First-principles data

LaTi4S8 (R-3m) was studied in r2SCAN meta-GGA, where its mean La Bader volume equals 22.0 Å³, its mean Ti Bader volume equals 9.1 Å³ and its mean S Bader volume equals 27.7 Å³.
Within r²SCAN+U, CaNi2Fe(PO4)3 (Imma) is found to have a mean Ca Bader volume of 13.6 Å³, a mean Ni Bader volume of 8.8 Å³, a mean Fe Bader volume of 7.4 Å³, a mean P Bader volume of 2.8 Å³ and a mean O Bader volume of 14.1 Å³.
Sr2Rh4InGe3 (P-4m2) was studied in r2SCAN meta-GGA, where its mean Sr Bader volume equals 17.6 Å³, its mean Rh Bader volume equals 21.6 Å³, its mean In Bader volume equals 18.7 Å³ and its mean Ge Bader volume equals 18.0 Å³.
Ti3TaC4 (Pm-3m) was studied in r2SCAN meta-GGA, where its mean Ti Bader volume equals 7.8 Å³, its mean Ta Bader volume equals 10.4 Å³ and its mean C Bader volume equals 12.3 Å³.
Within r²SCAN+rVV10, C15H15FN2O2 (P-1) is found to have a mean C Bader volume of 9.1 Å³, a mean H Bader volume of 6.0 Å³, a mean O Bader volume of 14.6 Å³, a mean N Bader volume of 18.4 Å³ and a mean F Bader volume of 17.0 Å³.
La4SnSb (C2/c) was studied in r2SCAN meta-GGA, where its mean La Bader volume equals 30.9 Å³, its mean Sn Bader volume equals 35.8 Å³ and its mean Sb Bader volume equals 41.6 Å³.
TlSrUCl6 (P-31c) was studied in r²SCAN+U, where its mean Tl Bader volume equals 34.7 Å³, its mean Sr Bader volume equals 19.2 Å³, its mean U Bader volume equals 22.0 Å³ and its mean Cl Bader volume equals 37.8 Å³.
BaSrPt2As2 (P-3m1) was studied in r²SCAN+rVV10, where its mean Ba Bader volume equals 25.9 Å³, its mean Sr Bader volume equals 18.4 Å³, its mean Pt Bader volume equals 27.2 Å³ and its mean As Bader volume equals 24.0 Å³.
ScPS4 (scandium thiophosphate) (P-1) was studied in r²SCAN+rVV10, where its mean Sc Bader volume equals 10.4 Å³, its mean P Bader volume equals 9.8 Å³ and its mean S Bader volume equals 27.9 Å³.
Within r²SCAN+rVV10, Tl3Y2ScS6 (C2/m) is found to have a mean Tl Bader volume of 28.7 Å³, a mean Y Bader volume of 14.4 Å³, a mean Sc Bader volume of 10.4 Å³ and a mean S Bader volume of 28.7 Å³.
Within r2SCAN meta-GGA, Sc2PdGa8 (P4/mmm) is found to have a mean Sc Bader volume of 11.3 Å³, a mean Pd Bader volume of 19.1 Å³ and a mean Ga Bader volume of 18.2 Å³.
Ir2ZnB (P6_3/mmc) was studied in r2SCAN meta-GGA, where its mean Ir Bader volume equals 15.9 Å³, its mean Zn Bader volume equals 11.4 Å³ and its mean B Bader volume equals 5.7 Å³.
Within r2SCAN meta-GGA, YMn4Ga4Al4 (I4/mmm) is found to have a mean Y Bader volume of 15.5 Å³, a mean Mn Bader volume of 15.7 Å³, a mean Ga Bader volume of 18.4 Å³ and a mean Al Bader volume of 12.7 Å³.
Within r2SCAN meta-GGA, Sc6CoZn5 (Cmmm) is found to have a mean Sc Bader volume of 12.1 Å³, a mean Co Bader volume of 24.0 Å³ and a mean Zn Bader volume of 24.0 Å³.
Within r2SCAN meta-GGA, Ca2NiPd3Sb4 (P-4m2) is found to have a mean Ca Bader volume of 15.1 Å³, a mean Ni Bader volume of 16.7 Å³, a mean Pd Bader volume of 22.8 Å³ and a mean Sb Bader volume of 26.3 Å³.
Within r²SCAN+rVV10, Sr3PN (Pm-3m) is found to have a mean Sr Bader volume of 20.0 Å³, a mean P Bader volume of 48.1 Å³ and a mean N Bader volume of 19.1 Å³.
C4H10SeSn (P21/c) was studied in r²SCAN+rVV10, where its mean Sn Bader volume equals 18.1 Å³, its mean C Bader volume equals 13.1 Å³, its mean H Bader volume equals 7.0 Å³ and its mean Se Bader volume equals 29.1 Å³.
Within r2SCAN meta-GGA, Ag2Pt3O8 (C2/m) is found to have a mean Ag Bader volume of 18.3 Å³, a mean Pt Bader volume of 12.8 Å³ and a mean O Bader volume of 11.8 Å³.
TaCoNiZn (F-43m) was studied in r2SCAN meta-GGA, where its mean Ta Bader volume equals 13.7 Å³, its mean Co Bader volume equals 13.0 Å³, its mean Ni Bader volume equals 13.3 Å³ and its mean Zn Bader volume equals 11.8 Å³.
Within r²SCAN+rVV10, Y4PSe2 (R-3m) is found to have a mean Y Bader volume of 21.2 Å³, a mean P Bader volume of 29.5 Å³ and a mean Se Bader volume of 31.3 Å³.
Within r²SCAN+rVV10, La3MgBi5 (P63/mcm) is found to have a mean La Bader volume of 24.1 Å³, a mean Mg Bader volume of 7.2 Å³ and a mean Bi Bader volume of 38.5 Å³.
C5H8AgBrN2 (C2/c) was studied in r²SCAN+rVV10, where its mean Ag Bader volume equals 21.5 Å³, its mean C Bader volume equals 9.4 Å³, its mean N Bader volume equals 12.3 Å³, its mean H Bader volume equals 6.7 Å³ and its mean Br Bader volume equals 36.6 Å³.
Ni3Cr(PO4)4 (Pm) was studied in r²SCAN+U, where its mean Ni Bader volume equals 8.3 Å³, its mean Cr Bader volume equals 7.2 Å³, its mean P Bader volume equals 2.8 Å³ and its mean O Bader volume equals 13.3 Å³.
Sc2AgGa3 (Pmm2) was studied in r2SCAN meta-GGA, where its mean Sc Bader volume equals 12.1 Å³, its mean Ag Bader volume equals 22.3 Å³ and its mean Ga Bader volume equals 20.5 Å³.